According to DFT-r2SCAN, P in place of Si at the Σ = 5 (210) symmetric tilt grain boundary (tilt axis [001]) in fluorite NiSi$_2$ (1.30 nm² per solute atom) (remark: not checked against measurements) has a ΔE$_{seg}$ for the lowest-energy segregation site, bulk NiSi$_2$ substitutional reference (negative = attractive) of -0.85 eV. According to RPBE, Sb substituting for Si at the metastable form of the coincidence interface of Si-terminated NiSi2(111) with O-terminated α-quartz SiO2(0001) (1 solute per 0.88 nm², 7:4 surface unit cell match, twist angle 19.1°, SiO$_2$ strain 2.4% and 2.4%) (remark: not checked against measurements; an idealized interface, with no sites tried inside the SiO2; the partner has distorted; the clean interface may be only metastable) has a ΔE$_{seg}$ for the lowest-energy segregation site, bulk NiSi$_2$ substitutional reference (negative = attractive) of -1.99 eV. According to RPBE, S substituting for Ni at the coincidence interface of Si-terminated NiSi2(111) with Ti-terminated TiN(111) (1 solute per 0.88 nm², 7:12 surface unit cell match, twist angle 10.9°, TiN strain -2.8% and -2.8%) (remark: not checked against measurements; an idealized interface, with no sites tried inside the TiN; the solute relaxes over 1 Å off that site) has a ΔE$_{seg}$ for the lowest-energy segregation site, bulk NiSi$_2$ substitutional reference (negative = attractive) of -2.39 eV. At the DFT-r2SCAN level, Ni substituting for Si at the coincidence interface of Si-terminated NiSi2(111) with Ta-terminated WC-type TaN(0001) (substituting on the most open Si site, one antisite atom per 0.88 nm², matched at 7:12 surface cells, rotated by 10.9°, TaN strained by -1% and -1%) (remark: not checked against measurements; an idealized interface, with no sites tried inside the TaN) shows a bulk-to-segregation-site energy difference for the solute, substitutional in bulk NiSi$_2$ as reference (negative = exothermic segregation) of 2.35 eV.